## C5Cl2BrI2N [P21/c]
HSE06+D3(BJ) results
incompressibility: 11 GPa

## orthorhombic In<sub>2</sub>Ir<sub>2</sub>MgNiTi<sub>3</sub> [Amm2]
PBEsol results
incompressibility: 152 GPa

## UFe2P2 [P4/nmm]
MACE-MPA-0 (machine-learned potential) results
incompressibility: 173 GPa

## NbW2Al [I41/amd]
PBEsol results
incompressibility: 219 GPa